Calculated properties

- BiMg<sub>2</sub>FeO<sub>6</sub> (space group R3, no. 146): r2SCAN+U splitting between the top valence band and the next same-spin band 0.08 eV
- CoNpF<sub>6</sub> (space group C2/m, no. 12): r2SCAN+U splitting between the top valence band and the next same-spin band 0.00 eV
- Tl<sub>2</sub>NiAsF<sub>6</sub> (space group P-1, no. 2): r2SCAN+U splitting between the top valence band and the next same-spin band 1.18 eV
- Mg<sub>5</sub>MnSe<sub>6</sub> (space group C2/m, no. 12): DFT (r2SCAN) splitting between the top valence band and the next same-spin band 0.05 eV
- vesignieite BaCu<sub>3</sub>V<sub>2</sub>O<sub>8</sub>(OH)<sub>2</sub> (space group C2/m, no. 12): DFT (r2SCAN) splitting between the top valence band and the next same-spin band 0.16 eV
- Mg<sub>3</sub>CoO<sub>4</sub> (space group Cmmm, no. 65): r2SCAN+U splitting between the top valence band and the next same-spin band 0.00 eV
- Cu<sub>2</sub>ScO<sub>4</sub> (space group C2/c, no. 15): DFT (r2SCAN) splitting between the top valence band and the next same-spin band 0.00 eV
- RbMn(CO<sub>3</sub>)<sub>2</sub> (space group P-1, no. 2): r2SCAN+U splitting between the top valence band and the next same-spin band 0.37 eV
- Sr<sub>2</sub>Cu(PO<sub>4</sub>)<sub>2</sub> (space group C2/m, no. 12): DFT (r2SCAN) splitting between the top valence band and the next same-spin band 0.44 eV
- LiCoUS<sub>3</sub> (space group P2<sub>1</sub>/m, no. 11): DFT (r2SCAN) splitting between the top valence band and the next same-spin band 0.12 eV
- SrAg<sub>2</sub>ZnF<sub>8</sub> (space group P-1, no. 2): DFT (r2SCAN) splitting between the top valence band and the next same-spin band 0.05 eV
- Ti4V(PO4)6 (space group R-3): r2SCAN+U splitting between the top valence band and the next same-spin band 0.00 eV, energy offset to the valence-band maximum of the other spin channel 1.83 eV
- CaCo<sub>3</sub>(CO<sub>3</sub>)<sub>4</sub> (space group P1, no. 1): r2SCAN+U splitting between the top valence band and the next same-spin band 0.00 eV
- NpO(PO<sub>4</sub>) (space group Pnma, no. 62): DFT (r2SCAN) splitting between the top valence band and the next same-spin band 0.00 eV
- Na<sub>3</sub>AgNp<sub>2</sub>Te<sub>6</sub> (space group C2/m, no. 12): r2SCAN+rVV10 splitting between the top valence band and the next same-spin band 0.00 eV
- BaMnO<sub>2</sub>Cl (space group Cmcm, no. 63): r2SCAN+U splitting between the top valence band and the next same-spin band 0.13 eV
- Ce<sub>3</sub>Si<sub>6</sub>N<sub>11</sub> (space group P4bm, no. 100): DFT (r2SCAN) splitting between the top valence band and the next same-spin band 0.00 eV, energy offset to the valence-band maximum of the other spin channel 1.97 eV
- SrIrVO<sub>6</sub> (space group C2, no. 5): DFT (r2SCAN) splitting between the top valence band and the next same-spin band 0.01 eV
- paraelectric hexagonal YMnO3 (space group P63/mmc): r2SCAN+U splitting between the top valence band and the next same-spin band 0.00 eV
- Na3Ni5O10 (space group P-1): r2SCAN+U splitting between the top valence band and the next same-spin band 0.07 eV
- Ba3NpN4 (space group Pmn21): DFT (r2SCAN) splitting between the top valence band and the next same-spin band 0.33 eV
- NiAl<sub>2</sub>Cl<sub>8</sub> (space group C2/c, no. 15): r2SCAN+U+rVV10 splitting between the top valence band and the next same-spin band 0.00 eV
- PdRuF6 (space group P-31c): DFT (r2SCAN) splitting between the top valence band and the next same-spin band 0.01 eV
- Pr2NiO4 (space group I4/mmm): r2SCAN+U splitting between the top valence band and the next same-spin band 0.65 eV